Simulation summary

Q: What does r²SCAN+rVV10 give for InTaS3I (space group Pca21)?
A: The ΔHf is -0.9 eV atom⁻¹.